Computed values

molybdenum indium carbide (Mo2In2C) (space group No. 194), (0001) plane strained biaxially by +1% by DFT-LDA -> electronic density of states near the Fermi level (within about 0.2 eV) 0.558 states/eV per atom
lanthanum indium germanide (La2In2Ge) (space group No. 63), same cell size and shape as La2Al2Ge by DFT (PBEsol) -> electronic density of states near the Fermi level (within about 0.2 eV) 0.670 states/eV per atom